We ran GGA-PBEsol on MnAl in P4/mmm (moments aligned ↑↑↓) and found that its mean density of states in a window of roughly ±0.4 eV centred on E_F is 0.760 states/eV per atom, its degree of spin polarisation around E_F is 2.09 %, its largest local magnetic moment (spin contribution) is 2.535 Bohr magnetons and its relative total energy (ferromagnetic start = 0) is 105.7 meV per Mn atom. As measured, MnAl (τ, P4/mmm) has an ordered moment of 1.94 μB (for Mn).
We ran r²SCAN on Sn₄Si₇C in Pm (+2% equibiaxial strain in (010)) and found that its mean density of states in a window of roughly ±0.4 eV centred on E_F is 0.125 states/eV per atom, its elastic strain energy is 8.609 meV per atom and its ⟨σ_∥⟩ (tension positive) is 3.117 GPa.
When CuBi₂S₄ in C2/m is calculated with r²SCAN, the cell volume per atom is 23 A^3/atom.
We ran r²SCAN on ordered TiIn₀.₈Ga₀.₂ in P4/mmm and found that its cell volume per atom is 18 A^3/atom.
We ran GW (G0W0@r2SCAN) on ordered SrPb₂O₂Br₀.₅Cl₁.₅ in P1 (-1% equibiaxial strain in (001)) and found that its theoretical minimum direct band gap is 3.558 eV.
When ordered Mg₀.₄Zn₀.₆S₀.₄Se₀.₆ in Imm2 (-1% equibiaxial strain in (010)) is calculated with HSE, the theoretical minimum direct band gap is 2.978 eV, the direction-averaged hole mass m_h (harmonic mean) is 0.542 m_0, the elastic strain energy is 1.596 meV per atom and the ⟨σ_∥⟩ (tension positive) is -1.116 GPa.
We ran DD-r2SCANH on Na2UF8 in I4/mmm (+1.2% biaxial strain in the (001) plane) and found that its theoretical minimum direct band gap is 8.346 eV.
We ran SG4 on Ni₄Sn₃Sb in Cm and found that its mean density of states in a window of roughly ±0.2 eV centred on E_F is 0.474 states/eV per atom.